First-principles data

Within HSE06, C_i in zinc blende gallium arsenide in F-43m (charge +1, spin 1/2, about C2v symmetry, nucleus: As with 1 C at 1.92 Å and 3 Ga at 2.46 to 2.61 Å, 1.92 Å from the atom with the most spin, mean of 2 alike) (remark: the isotropic part lacks core polarization; in a test radical the isotropic part was over 25% off the all-electron value) is found to have an arsenic-75 hyperfine tensor eigenvalue with the smallest absolute value of -24.9 MHz, a ⁷⁵As hyperfine principal component A_2 (ordered by magnitude) of -33.8 MHz and a principal HFCC A(⁷⁵As), greatest in magnitude of -53.5 MHz.

Within HSE06, As on Si's site next to interstitial N in 4H-SiC in P63mc (4H polytype, charge +1, spin 1/2, on the quasi-cubic site of Si, about C1 symmetry, nucleus: As with 4 C at 1.84 to 1.92 Å, part of the defect, 1.84 Å from the atom with the most spin) (remark: the isotropic part lacks core polarization; in a test radical the isotropic part was over 25% off the all-electron value) is found to have an arsenic-75 hyperfine tensor eigenvalue with the smallest absolute value of -71.6 MHz, a ⁷⁵As hyperfine principal component A_2 (ordered by magnitude) of -74.4 MHz and a principal HFCC A(⁷⁵As), greatest in magnitude of -90.3 MHz.